When a neutral vacancy on the strontium sublattice (V_Sr) in O8Ru3Sr2 [C2/m, #12] (26 atoms/cell) is calculated with r²SCAN+rVV10, the largest spin moment on one atom is 1.454 μB.

When N2TeU2 [I4/mmm, #139] is calculated with DFT-HSE06, the largest spin moment on one atom is 1.537 μB.

We ran DFT-r2SCAN on a Mn3O6Re(010) slab [P21/c, #14] (d_slab = 7.8 Å) (remark: not the ground state; doubtful: the result may have an error that comes from the set-up or the analysis) and found that its largest spin moment on one atom is 4.223 μB.

When Cs2H6MnNa [P-3m1, #164] is calculated with DFT-PBEsol, the largest spin moment on one atom is 1.690 μB.